Simulation summary

[DFT-r2SCAN] Ca5Al6V4O24 in No. 98, (100) surface: surface energy = 2.10 J m-2
[DFT-PBEsol] ScHSe in No. 187: bulk modulus B = 102 GPa
[r2SCAN+rVV10] AgTaF8 in No. 2: magnetic moment = 0.00 Bohr magnetons per atom
[DFT-r2SCAN] Y3NbO7 in No. 199: ΔEf = -3.54 eV atom⁻¹
[DFT-HSE06] Rb6Cu3MnTa2Se4S8 in Fddd: theoretical bandgap = 0.00 eV
[DFT-r2SCAN] Y2OSe2 in No. 62: mean atomic volume = 22.0 Å³ per atom
[r2SCAN+rVV10] CdInCl3 in No. 62: bulk modulus B = 24 GPa
[DFT-r2SCAN] TlMg5RhSn11O30 in No. 8, (010) surface: surface energy = 0.93 J m-2
[DFT-r2SCAN] AgSbSiO5 in No. 52, (010) surface: electron work function = 6.56 eV
[DFT-r2SCAN] RhGaAl2 in No. 194, (21-30) surface: surface energy = 1.08 J m-2
[DFT-r2SCAN] Ag15Pt2Ir15S32 in No. 10: magnetic moment = 0.00 Bohr magnetons per atom
[r2SCAN+rVV10] SnGe2S5 in P41212: density ρ = 3.57 g/cm^3, energy above the convex hull of competing phases = 25 meV/atom, cohesive energy per atom = 3.78 eV atom⁻¹
[DFT-PBEsol] Ta2ReZn in No. 225, (211) surface: electron work function = 4.32 eV
[HSE06+D3] MgAl2Se2S2 in No. 166: magnetic moment = 0.00 Bohr magnetons per atom
[DFT-HSE06] NiAl2O4 in Imma: theoretical direct band gap = 5.08 eV
[DFT-HSE06] Sr4W3O13 in No. 2: theoretical bandgap = 4.16 eV